r2SCAN ΔSCF on r2SCAN+rVV10 geometries predicts that a C atom (in C6H14N; bonded to H, N and 2 C; one of 2 alike) of the adsorbed product of the step SiH3(NiPr2) → SiH3* + NiPr2* on clean Mo(110) surface (surface concentration Γ = 0.89 nm⁻²) (remark: not checked against measurements; the product may have lower forms) has a core-level C 1s binding-energy shift (relative to C bonded to H, N and 2 C in gaseous SiH3(NiPr2), after adding the adsorbate-free surface's work function) of -1.11 eV, an initial-state part of the C 1s shift (relative to C bonded to H, N and 2 C in gaseous SiH3(NiPr2), after adding the adsorbate-free surface's work function) of 1.54 eV and a final-state (screening) part of the C 1s shift (relative to C bonded to H, N and 2 C in gaseous SiH3(NiPr2), after adding the adsorbate-free surface's work function) of -2.65 eV.